Simulation summary

Calculations on the band of the Si-O stretch of OH bonded to Si (mixed with the bend of OH bonded to Si; motion of the slab's own bonds; the higher in wavenumber of 2 such; one mode per cell) at the reacting site before the step O-MoOCl3* + H2S → O-MoOCl2(SH)* + HCl (earlier: MoOCl4 binds at O-H and loses Cl as HCl) on α-cristobalite SiO2(101) slab bearing 4.9 single silanols (≡Si-OH) per square nanometer of surface (1.6 nm² cell) with DFT (PBEsol) (remark: not checked against measurements) yield an infrared intensity (per cell, field normal to the surface) of 10 km/mol. With r2SCAN+rVV10, we obtain for the band of the antisymmetric Si-N stretch of NH bonded to two Si (mixed with the bend of NH bonded to two Si; 9 modes per cell) on β-Si3N4(0001) with NH2 and NH coverages of 6.0 and 6.0 nm⁻² (1.5 nm² cell) (remark: not checked against measurements) an infrared intensity (per cell, field normal to the surface) of 35 km/mol.